{"compound": "BaPd2Ag4", "space_group": "I4/mmm", "system": "(100) surface, 7.0 Å film", "method": "SG4", "electron work function [eV]": 3.64}
{"compound": "AlFe6Si5", "space_group": "Immm, #71", "system": "(001) facet, 11.7 Å film", "method": "PET-OMat-S (machine-learned potential)", "surface energy [J/m²]": 1.89}
{"compound": "Al4Ta7ZrC4", "space_group": "Cm, #8", "method": "DFT-r2SCAN", "electronic density of states near the Fermi level (within about 0.4 eV) [states/eV per atom]": 0.301, "mixing enthalpy with respect to P63/mmc Ta2AlC and P63/mmc Zr2AlC [meV atom⁻¹]": -5.251}
{"compound": "Mg3YSc3", "space_group": "P63/m", "system": "(0001) surface, 13.1 Å film", "method": "HSE03", "electronic density of states near the Fermi level (within about 0.2 eV) [states/eV per atom]": 1.390}
{"compound": "BiInCsH", "space_group": "P3m1, #156", "system": "(11-20) facet, 7.1 Å film", "method": "AM05", "surface energy [J/m²]": 0.30}
{"compound": "HgCd2Zn2MgTe6", "space_group": "Cm, #8", "method": "PET-OMat-S+D3(BJ) (machine-learned potential)", "bulk elastic modulus [GPa]": 41}
{"compound": "CdRb2Cl2Br2", "space_group": "I4/mmm, #139", "system": "(100) facet, 10.4 Å film", "method": "PET-OMAD-S (machine-learned potential)", "surface energy [J/m²]": 0.15}
{"compound": "PtPd6Au", "space_group": "P4/mmm", "system": "Ni substituting for Pt, 1 in 4", "method": "HSEsol", "electronic density of states near the Fermi level (within about 0.4 eV) [states/eV per atom]": 0.569, "spin polarization near the Fermi level [%]": -58.39, "net μ_spin per cell [Bohr magnetons]": 11.87, "maximum spin magnetic moment on a single atom [Bohr magnetons]": 1.471}